Calculated properties

GaAlAsSb in P3m1 by PET-OMAD-S (machine-learned potential) (remark: without LO-TO splitting) => highest-frequency Γ mode without LO–TO splitting 342 cm^-1
Al$_{3}$V$_{3}$N$_{8}$ in P-6, [1-100] axis strained uniaxially by +1.6% by DFT (PBE) (remark: doubtful) => DOS near E$_{F}$ (about ±0.4 eV) 0.164 states/eV per atom